{"compound": "cubic perovskite LaAlO3", "system": "(001) in-plane biaxial strain of -2%", "method": "PBEsol+D3(BJ)", "energy relative to the unstrained cell [meV/atom]": 12.43, "mean in-plane stress, positive in tension [GPa]": -9.703}
{"compound": "LaAsO4", "space_group": "I41/amd", "system": "-1% biaxial strain in the (001) plane", "method": "DFT-r2SCAN", "energy relative to the unstrained cell [meV/atom]": 2.125, "mean in-plane stress, positive in tension [GPa]": -1.995}
{"compound": "rock-salt InP", "system": "+2.4% strain along [110], no Poisson relaxation", "method": "PET-OMAD-S (machine-learned potential)", "energy relative to the unstrained cell [meV/atom]": 4.528, "uniaxial stress, positive in tension [GPa]": 2.910}
{"compound": "FePd8Cu2", "space_group": "C2/m, no. 12", "system": "(001) in-plane biaxial strain of -2%", "method": "EAM (force field)", "energy relative to the unstrained cell [meV/atom]": 8.610, "mean in-plane stress, positive in tension [GPa]": -4.939}
{"compound": "MnHg3Se4", "space_group": "P-43m, no. 215", "system": "(111) in-plane biaxial strain of +0.5%", "method": "MACE-MPA-0 (machine-learned potential)", "energy relative to the unstrained cell [meV/atom]": 0.317, "mean in-plane stress, positive in tension [GPa]": 0.345}
{"compound": "K2NiF4-type Ca2GeO4", "space_group": "I4/mmm, no. 139", "system": "+1.5% [110] uniaxial strain", "method": "DFT-r2SCAN", "energy relative to the unstrained cell [meV/atom]": 1.657, "uniaxial stress, positive in tension [GPa]": 3.312}
{"compound": "Sr3TiFe2O9", "space_group": "P4/mmm, no. 123", "system": "-0.8% [110] uniaxial strain", "method": "PET-OMat-S (machine-learned potential)", "energy relative to the unstrained cell [meV/atom]": 0.536, "uniaxial stress, positive in tension [GPa]": -1.823}
{"compound": "rock-salt CdTe", "system": "(110) in-plane biaxial strain of -0.75%", "method": "MACE-MPA-0 (machine-learned potential)", "energy relative to the unstrained cell [meV/atom]": 0.725, "mean in-plane stress, positive in tension [GPa]": -0.538}
{"compound": "KVCl6", "space_group": "F-43m, no. 216", "system": "-1% [111] uniaxial strain", "method": "SevenNet-0 (machine-learned potential)", "energy relative to the unstrained cell [meV/atom]": 0.085, "uniaxial stress, positive in tension [GPa]": -0.087}
{"compound": "IrMn7", "space_group": "Fm-3m, no. 225", "system": "+1% strain along [001], no Poisson relaxation", "method": "MACE-MPA-0 (machine-learned potential)", "energy relative to the unstrained cell [meV/atom]": 0.755, "uniaxial stress, positive in tension [GPa]": 2.055}
{"compound": "Ni5Ag3In4", "space_group": "P3m1", "system": "+3% uniaxial strain along [11-20]", "method": "DFT-r2SCAN", "remark": "doubtful", "energy relative to the unstrained cell [meV/atom]": 1.223}
{"compound": "cubic KNbO3", "system": "+1% strain along [001], no Poisson relaxation", "method": "MACE-MPA-0 (machine-learned potential)", "energy relative to the unstrained cell [meV/atom]": 1.356, "uniaxial stress, positive in tension [GPa]": 3.189}
{"compound": "CaSeO3", "space_group": "P21/c", "system": "+1.5% biaxial strain in the (010) plane", "method": "MACE-MPA-0 (machine-learned potential)", "energy relative to the unstrained cell [meV/atom]": 1.829, "mean in-plane stress, positive in tension [GPa]": 1.254}
{"compound": "Ti3Re8Al", "space_group": "P3m1, no. 156", "system": "(0001)-plane biaxial strain: +3%, cell clamped out of plane", "method": "DFT-PBEsol", "energy relative to the unstrained cell [meV/atom]": 50.27, "mean in-plane stress, positive in tension [GPa]": 15.94}
{"compound": "cubic SnO2", "space_group": "Pa-3, no. 205", "system": "+2.25% [110]/[001] shear strain", "method": "DFT-r2SCAN", "energy relative to the unstrained cell [meV/atom]": 2.206, "shear stress [GPa]": 2.756}
{"compound": "GaAl6NAs6", "space_group": "Cm, no. 8", "system": "+2.4% [100] uniaxial strain", "method": "DFT-PBEsol", "energy relative to the unstrained cell [meV/atom]": 2.628, "uniaxial stress, positive in tension [GPa]": 1.770}
{"compound": "Hg5SeTe4", "space_group": "I-4m2", "system": "+5.4% shear strain between [001] and [110]", "method": "Stillinger-Weber (force field)", "energy relative to the unstrained cell [meV/atom]": 5.416, "shear stress [GPa]": 0.985}
{"compound": "Co3CuAl4", "space_group": "P4/mmm, no. 123", "system": "+2.4% strain along [100], no Poisson relaxation", "method": "DFT-r2SCAN", "remark": "doubtful", "energy relative to the unstrained cell [meV/atom]": 6.026}
{"compound": "gray As", "space_group": "R-3m, no. 166", "system": "+3% [11-20] uniaxial strain", "method": "r2SCAN+rVV10", "energy relative to the unstrained cell [meV/atom]": 5.417, "uniaxial stress, positive in tension [GPa]": 2.860}
{"compound": "tetragonal TiIr", "system": "-0.8% [110] uniaxial strain", "method": "SevenNet-0 (machine-learned potential)", "energy relative to the unstrained cell [meV/atom]": 0.372, "uniaxial stress, positive in tension [GPa]": -1.002}
{"compound": "layered hexagonal MgMoN2", "system": "+1% [11-20] uniaxial strain", "method": "CHGNet 0.3.0+D3(BJ) (machine-learned potential)", "energy relative to the unstrained cell [meV/atom]": 0.601, "uniaxial stress, positive in tension [GPa]": 1.949}
{"compound": "FeTi2Si2", "space_group": "C2/m", "system": "-3% biaxial strain in the (001) plane", "method": "PET-OMat-S (machine-learned potential)", "energy relative to the unstrained cell [meV/atom]": 26.61, "mean in-plane stress, positive in tension [GPa]": -10.84}
{"compound": "Co4Ni", "space_group": "Immm, no. 71", "system": "(100)-plane biaxial strain: +1.6%, cell clamped out of plane", "method": "EAM (force field)", "energy relative to the unstrained cell [meV/atom]": 9.195, "mean in-plane stress, positive in tension [GPa]": 7.824}
{"compound": "KRuO3", "space_group": "R-3, no. 148", "system": "(0001) in-plane biaxial strain of +3%", "method": "DFT-r2SCAN", "remark": "doubtful", "energy relative to the unstrained cell [meV/atom]": 23.56}